am-InGaZnO$_4$, O atom (bonded to 3 In; 3.28 Å from the defect) at an O vacancy holding one H (charge -1; as H on metal; the missing O was bonded to 1 In, 1 Ga and 1 Zn; nearest metals In at 1.6 Å, Ga at 1.7 Å, Zn at 2.5 Å, Zn at 2.7 Å and Ga at 3.7 Å)
functional: r²SCAN
remark: such values missed their lab check; a learned potential made the glass; metals trap two of the electrons, and in HSE06 such forms are almost never as stable as charge +1
¹⁷O quadrupole coupling C_Q (eQV_zz/h): 5.53 MHz
quadrupolar asymmetry: 0.41

α-cristobalite SiO2(101) with 4.9 single silanols per nm², band of the bend of OH bonded to Si (mixed with the motion of the slab's own bonds; the higher in wavenumber of 2 such; 3 modes per cell) at the reacting site before the step Mo(CO)6 → Mo(CO)5* + CO, 1.6 nm² cell
functional: r2SCAN+rVV10
contrib. of named motion to band: 68 %